| formula | symmetry | case | functional | result |
|---|---|---|---|---|
| LiCu3ZrTe4 | P-43m | - | AM05 | harmonic mean of the directional hole effective masses 0.428 m_0; G$_{H}$ 13.29 GPa; Young's modulus (Voigt–Reuss–Hill average) 35.81 GPa; C11 60.18 GPa; C12 28.35 GPa |
| BiCoLa$_{4}$Sb | Amm2 | uniaxially strained by +3% along [100], zero transverse strain | r²SCAN | DOS near E$_{F}$ (about ±0.2 eV) 0.667 states/eV per atom; energy relative to the unstrained structure 8.811 meV atom⁻¹; σ$_{uniaxial}$ (tensile > 0) 2.930 GPa |